First-principles data

scalar-relativistic Hartree-Fock gives an isolated pair of neutral Nb and Ag atoms (lowest electronic state found, head-on collision, by centre-of-mass energy) (remark: not checked against measurements) a minimum internuclear distance at a collision energy of 1000 eV of 0.690 Å and a minimum internuclear distance at a collision energy of 3000 eV of 0.4881 Å. scalar-relativistic CCSD(T) predicts that an isolated pair of neutral Ti and Mo atoms (lowest electronic state found, head-on collision, by centre-of-mass energy) (remark: not checked against measurements) has a minimum internuclear distance at a collision energy of 1 eV of 1.584 Å, a minimum internuclear distance at a collision energy of 3 eV of 1.516 Å, a minimum internuclear distance at a collision energy of 10 eV of 1.389 Å, a minimum internuclear distance at a collision energy of 30 eV of 1.225 Å, a minimum internuclear distance at a collision energy of 100 eV of 1.004 Å and a minimum internuclear distance at a collision energy of 300 eV of 0.800 Å. scalar-relativistic PBE0 predicts that an isolated neutral Pd–W atom pair (lowest electronic state found, head-on collision, by centre-of-mass energy) (remark: not checked against measurements; lacks spin-orbit coupling, which matters here) has a minimum internuclear distance at a collision energy of 1 eV of 1.885 Å, a minimum internuclear distance at a collision energy of 3 eV of 1.792 Å, a minimum internuclear distance at a collision energy of 10 eV of 1.623 Å, a minimum internuclear distance at a collision energy of 30 eV of 1.418 Å and a minimum internuclear distance at a collision energy of 100 eV of 1.175 Å. scalar-relativistic CCSD(T) gives an isolated neutral B–P atom pair (lowest electronic state found, head-on collision, by centre-of-mass energy) (remark: not checked against measurements; less sure, as one determinant describes the pair poorly) a minimum internuclear distance at a collision energy of 3000 eV of 0.1505 Å. scalar-relativistic r2SCAN gives an isolated neutral Ar–Ge atom pair (lowest electronic state found, head-on collision, by centre-of-mass energy) (remark: not checked against measurements) a minimum internuclear distance at a collision energy of 1000 eV of 0.518 Å and a minimum internuclear distance at a collision energy of 3000 eV of 0.3449 Å. scalar-relativistic PBE0 gives an isolated neutral Rb–I atom pair (lowest electronic state found, head-on collision, by centre-of-mass energy) (remark: not checked against measurements) a minimum internuclear distance at a collision energy of 1000 eV of 0.698 Å and a minimum internuclear distance at a collision energy of 3000 eV of 0.4897 Å. scalar-relativistic r2SCAN gives an isolated neutral Ba–Au atom pair (lowest electronic state found, head-on collision, by centre-of-mass energy) (remark: not checked against measurements) a minimum internuclear distance at a collision energy of 1000 eV of 0.780 Å and a minimum internuclear distance at a collision energy of 3000 eV of 0.574 Å. scalar-relativistic Hartree-Fock predicts that an isolated pair of neutral Li and Ru atoms (lowest electronic state found, head-on collision, by centre-of-mass energy) (remark: not checked against measurements) has a minimum internuclear distance at a collision energy of 1000 eV of 0.3205 Å and a minimum internuclear distance at a collision energy of 3000 eV of 0.1862 Å. scalar-relativistic LDA predicts that an isolated neutral Xe–Au atom pair (lowest electronic state found, head-on collision, by centre-of-mass energy) (remark: not checked against measurements) has a minimum internuclear distance at a collision energy of 1 eV of 2.194 Å, a minimum internuclear distance at a collision energy of 3 eV of 2.035 Å, a minimum internuclear distance at a collision energy of 10 eV of 1.804 Å, a minimum internuclear distance at a collision energy of 30 eV of 1.561 Å, a minimum internuclear distance at a collision energy of 100 eV of 1.282 Å and a minimum internuclear distance at a collision energy of 300 eV of 1.035 Å. scalar-relativistic Hartree-Fock predicts that an isolated neutral Cu–Y atom pair (lowest electronic state found, head-on collision, by centre-of-mass energy) (remark: not checked against measurements) has a minimum internuclear distance at a collision energy of 3000 eV of 0.4203 Å. scalar-relativistic PBE0 predicts that an isolated neutral K–Bi atom pair (lowest electronic state found, head-on collision, by centre-of-mass energy) (remark: not checked against measurements; lacks spin-orbit coupling, which matters here) has a minimum internuclear distance at a collision energy of 1 eV of 2.422 Å, a minimum internuclear distance at a collision energy of 3 eV of 2.180 Å, a minimum internuclear distance at a collision energy of 10 eV of 1.822 Å, a minimum internuclear distance at a collision energy of 30 eV of 1.513 Å and a minimum internuclear distance at a collision energy of 100 eV of 1.183 Å. scalar-relativistic Hartree-Fock gives an isolated neutral Ne–Cr atom pair (lowest electronic state found, head-on collision, by centre-of-mass energy) (remark: not checked against measurements) a minimum internuclear distance at a collision energy of 1000 eV of 0.4026 Å and a minimum internuclear distance at a collision energy of 3000 eV of 0.2508 Å. scalar-relativistic PBE0 gives an isolated neutral Si–Cr atom pair (lowest electronic state found, head-on collision, by centre-of-mass energy) (remark: not checked against measurements) a minimum internuclear distance at a collision energy of 1000 eV of 0.4429 Å and a minimum internuclear distance at a collision energy of 3000 eV of 0.2914 Å. scalar-relativistic ωB97M-V predicts that an isolated neutral P–Hg atom pair (lowest electronic state found, head-on collision, by centre-of-mass energy) (remark: not checked against measurements) has a minimum internuclear distance at a collision energy of 1000 eV of 0.594 Å and a minimum internuclear distance at a collision energy of 3000 eV of 0.4152 Å. scalar-relativistic ωB97M-V gives an isolated neutral Li–Nb atom pair (lowest electronic state found, head-on collision, by centre-of-mass energy) (remark: not checked against measurements) a minimum internuclear distance at a collision energy of 1 eV of 1.785 Å, a minimum internuclear distance at a collision energy of 3 eV of 1.561 Å, a minimum internuclear distance at a collision energy of 10 eV of 1.225 Å, a minimum internuclear distance at a collision energy of 30 eV of 0.979 Å, a minimum internuclear distance at a collision energy of 100 eV of 0.712 Å and a minimum internuclear distance at a collision energy of 300 eV of 0.500 Å. scalar-relativistic LDA gives an isolated neutral Li–Zn atom pair (lowest electronic state found, head-on collision, by centre-of-mass energy) (remark: not checked against measurements) a minimum internuclear distance at a collision energy of 1 eV of 1.853 Å, a minimum internuclear distance at a collision energy of 3 eV of 1.536 Å, a minimum internuclear distance at a collision energy of 10 eV of 1.168 Å, a minimum internuclear distance at a collision energy of 30 eV of 0.880 Å, a minimum internuclear distance at a collision energy of 100 eV of 0.633 Å and a minimum internuclear distance at a collision energy of 300 eV of 0.432 Å. scalar-relativistic Hartree-Fock gives an isolated neutral P–Ar atom pair (lowest electronic state found, head-on collision, by centre-of-mass energy) (remark: not checked against measurements) a minimum internuclear distance at a collision energy of 1 eV of 2.587 Å, a minimum internuclear distance at a collision energy of 3 eV of 2.155 Å, a minimum internuclear distance at a collision energy of 10 eV of 1.562 Å, a minimum internuclear distance at a collision energy of 30 eV of 1.257 Å, a minimum internuclear distance at a collision energy of 100 eV of 0.963 Å and a minimum internuclear distance at a collision energy of 300 eV of 0.672 Å. scalar-relativistic r2SCAN predicts that an isolated neutral Mn–Te atom pair (lowest electronic state found, head-on collision, by centre-of-mass energy) (remark: not checked against measurements) has a minimum internuclear distance at a collision energy of 1 eV of 1.873 Å, a minimum internuclear distance at a collision energy of 3 eV of 1.792 Å, a minimum internuclear distance at a collision energy of 10 eV of 1.623 Å, a minimum internuclear distance at a collision energy of 30 eV of 1.400 Å, a minimum internuclear distance at a collision energy of 100 eV of 1.118 Å and a minimum internuclear distance at a collision energy of 300 eV of 0.864 Å. scalar-relativistic MP2 predicts that an isolated neutral Cl–Ca atom pair (lowest electronic state found, head-on collision, by centre-of-mass energy) (remark: not checked against measurements; less sure, as one determinant describes the pair poorly) has a minimum internuclear distance at a collision energy of 1000 eV of 0.4583 Å. scalar-relativistic PBE0 predicts that an isolated neutral La–Os atom pair (lowest electronic state found, head-on collision, by centre-of-mass energy) (remark: not checked against measurements) has a minimum internuclear distance at a collision energy of 1000 eV of 0.765 Å and a minimum internuclear distance at a collision energy of 3000 eV of 0.566 Å. scalar-relativistic LDA predicts that an isolated neutral Mn–Os atom pair (lowest electronic state found, head-on collision, by centre-of-mass energy) (remark: not checked against measurements) has a minimum internuclear distance at a collision energy of 300 eV of 0.844 Å, a minimum internuclear distance at a collision energy of 1000 eV of 0.639 Å and a minimum internuclear distance at a collision energy of 3000 eV of 0.4623 Å. scalar-relativistic LDA predicts that an isolated neutral Ne–Ge atom pair (lowest electronic state found, head-on collision, by centre-of-mass energy) (remark: not checked against measurements) has a minimum internuclear distance at a collision energy of 1 eV of 1.817 Å, a minimum internuclear distance at a collision energy of 3 eV of 1.584 Å, a minimum internuclear distance at a collision energy of 10 eV of 1.320 Å, a minimum internuclear distance at a collision energy of 30 eV of 1.092 Å, a minimum internuclear distance at a collision energy of 100 eV of 0.858 Å and a minimum internuclear distance at a collision energy of 300 eV of 0.642 Å. scalar-relativistic PBE0 predicts that an isolated neutral Sr–Os atom pair (lowest electronic state found, head-on collision, by centre-of-mass energy) (remark: not checked against measurements; lacks spin-orbit coupling, which matters here) has a minimum internuclear distance at a collision energy of 1 eV of 1.925 Å, a minimum internuclear distance at a collision energy of 3 eV of 1.815 Å, a minimum internuclear distance at a collision energy of 10 eV of 1.623 Å, a minimum internuclear distance at a collision energy of 30 eV of 1.418 Å and a minimum internuclear distance at a collision energy of 100 eV of 1.170 Å. scalar-relativistic ωB97M-V predicts that an isolated pair of neutral Mn and Nb atoms (lowest electronic state found, head-on collision, by centre-of-mass energy) (remark: not checked against measurements) has a minimum internuclear distance at a collision energy of 1 eV of 1.636 Å, a minimum internuclear distance at a collision energy of 3 eV of 1.526 Å, a minimum internuclear distance at a collision energy of 10 eV of 1.368 Å, a minimum internuclear distance at a collision energy of 30 eV of 1.200 Å, a minimum internuclear distance at a collision energy of 100 eV of 0.988 Å and a minimum internuclear distance at a collision energy of 300 eV of 0.794 Å. scalar-relativistic PBE0 predicts that an isolated neutral Mo–La atom pair (lowest electronic state found, head-on collision, by centre-of-mass energy) (remark: not checked against measurements) has a minimum internuclear distance at a collision energy of 1000 eV of 0.711 Å and a minimum internuclear distance at a collision energy of 3000 eV of 0.513 Å. scalar-relativistic Hartree-Fock predicts that an isolated neutral Si–Zn atom pair (lowest electronic state found, head-on collision, by centre-of-mass energy) (remark: not checked against measurements) has a minimum internuclear distance at a collision energy of 1 eV of 1.971 Å, a minimum internuclear distance at a collision energy of 3 eV of 1.770 Å, a minimum internuclear distance at a collision energy of 10 eV of 1.479 Å, a minimum internuclear distance at a collision energy of 30 eV of 1.183 Å, a minimum internuclear distance at a collision energy of 100 eV of 0.897 Å and a minimum internuclear distance at a collision energy of 300 eV of 0.688 Å. scalar-relativistic CCSD(T) gives an isolated neutral H–Os atom pair (lowest electronic state found, head-on collision, by centre-of-mass energy) (remark: not checked against measurements) a minimum internuclear distance at a collision energy of 300 eV of 0.3718 Å and a minimum internuclear distance at a collision energy of 1000 eV of 0.2237 Å. scalar-relativistic ωB97M-V predicts that an isolated pair of neutral O and Xe atoms (lowest electronic state found, head-on collision, by centre-of-mass energy) (remark: not checked against measurements) has a minimum internuclear distance at a collision energy of 1000 eV of 0.4761 Å and a minimum internuclear distance at a collision energy of 3000 eV of 0.3093 Å. scalar-relativistic Hartree-Fock predicts that an isolated neutral Cr–Cs atom pair (lowest electronic state found, head-on collision, by centre-of-mass energy) (remark: not checked against measurements) has a minimum internuclear distance at a collision energy of 1000 eV of 0.620 Å and a minimum internuclear distance at a collision energy of 3000 eV of 0.442 Å. scalar-relativistic ωB97M-V predicts that an isolated neutral S–Cu atom pair (lowest electronic state found, head-on collision, by centre-of-mass energy) (remark: not checked against measurements) has a minimum internuclear distance at a collision energy of 1000 eV of 0.4805 Å and a minimum internuclear distance at a collision energy of 3000 eV of 0.3218 Å. scalar-relativistic PBE0 predicts that an isolated neutral C–Cd atom pair (lowest electronic state found, head-on collision, by centre-of-mass energy) (remark: not checked against measurements) has a minimum internuclear distance at a collision energy of 1000 eV of 0.4174 Å and a minimum internuclear distance at a collision energy of 3000 eV of 0.2676 Å. scalar-relativistic LDA predicts that an isolated neutral Cl–Cl atom pair (lowest electronic state found, head-on collision, by centre-of-mass energy) (remark: not checked against measurements) has a minimum internuclear distance at a collision energy of 1000 eV of 0.4385 Å and a minimum internuclear distance at a collision energy of 3000 eV of 0.2777 Å.